1. Bi1 S1 Sc1 Te2 in R3m, no. 160, isolated sheet, 1 layer thick: PBE+D3(BJ) (remark: doubtful) ionization potential (IP) 5.7 eV
2. lanthanum scandium tantalum oxide (LaScTa₂O₈) in Cm, no. 8: MACE-MPA-0 (machine-learned potential) (remark: doubtful: the cell and its end members may not have kept one structure) formation energy referenced to the Cmc21 phases of LaTaO₄ and ScTaO₄ 10.17 meV per atom
3. hafnium silicate (HfSiO₄) in F4̄3m, no. 216, (1 1 0)-oriented surface, 11.6-Å-thick slab: GGA-PBE ionization potential (IP) 5.5 eV
4. L10 NiFe, (1 0 1)-oriented surface, 6.2-Å-thick slab: PET-OMat-S (machine-learned potential) surface energy σ 2.2 J/m2
5. CoFe intermetallic in Cmmm, no. 65: GGA-PBE magnetic moment 2.2 μ_B/atom [lab value: CoFe (Pm-3m): saturation moment per atom = 2.5 μB (0 K)]
6. alpha-manganese telluride, neutral Teᵢ, 36-site supercell: GGA-PBE largest atomic shift in the host crystal 1.016 Å
7. ordered In₀.₇₅Ga₀.₂₅Te in I4̄2m, no. 121, (1 0 0)-oriented surface, 4.1-Å-thick slab: PET-OMat-S (machine-learned potential) surface energy σ 0.1 J/m2
8. Zr3CN2 in I4/mmm, B substituting for N, 1 in 10: GGA-PBEsol ΔE_sub 2.8 eV